Calculated properties

When aniline adsorbed on amorphous HfO2 with 6.7 OH per nm² (molecular adsorption, coverage 0.84 nm⁻²) is calculated with r2SCAN+rVV10 (remark: one small patch, and a learned potential made the glass), the shortest bond length between an N atom of the adsorbate and an Hf atom of the surface is 2.46 Å, the shortest hydrogen bond donated by the adsorbate's N-H group, H···O distance is 1.85 Å, the largest Δd(C-N) on adsorption is 0.029 Å and the largest Δd(N-H) on adsorption is 0.027 Å.